DFT results

With DFT (r2SCAN), we obtain for PtTe₅ in P2/m a mean atomic volume of 30.1 Å^3/atom.

With DFT (r2SCAN), we obtain for Hf2MoTl in P4/mmm a net magnetization of 0.00 μ_B/atom.

Calculations on LaMgPd in P6̄2m with DFT (r2SCAN) yield a formation energy from the elements of -0.66 eV per atom.

With r2SCAN+rVV10, we obtain for CsTeSe₃ in P2₁/c a K_0 of 19 GPa.

With hybrid DFT (HSE06), we obtain for Ag₈In₇IrTe₈Se₈ in C2 a computed minimum direct energy gap of 0.71 eV.

With DFT (r2SCAN), we obtain for stannite Cu2CdSiTe4 in I-42m a formation energy from the elements of -0.23 eV per atom.

Calculations on a F interstitial defect in Mg₂HgTe₃ in Cc with the study of a defect (r2SCAN+rVV10, against HSE06's band edges) yield a defect formation enthalpy at mid-gap E_F under the growth conditions most favourable to the defect of 0.86 eV and a ΔE_f of the interstitial (E_F at mid-gap, μ of the pure element) of -3.97 eV.

Calculations on the (10-1) surface of TbCuW2O8 in P-1 with DFT (r2SCAN) yield a specific surface energy of 0.59 J/m^2.

With DFT (r2SCAN), we obtain for Er₂FeSi₂ in C2/m a formation energy from the elements of -0.72 eV per atom.

Calculations on Zr₅N₆ in C2/m with DFT (r2SCAN) yield a mean atomic volume of 12.9 Å^3/atom.

Calculations on CaSn(BO3)2 in R-3 with DFT (r2SCAN) yield an elongation of the crystal's equilibrium form of 1, a flatness of the Wulff polyhedron of 1.05, a dominant facet family's share of the equilibrium crystal shape (ECS) area of 49 %, an average surface energy of the equilibrium crystal shape of 0.96 J/m^2, a formation energy of a 5-nanometer particle of -2.545 eV per atom and a sphericity of the equilibrium crystal shape of 0.911.

With DFT (r2SCAN), we obtain for Lu₂CoAl₃ in P6₃/mmc a formation energy from the elements of -0.51 eV per atom.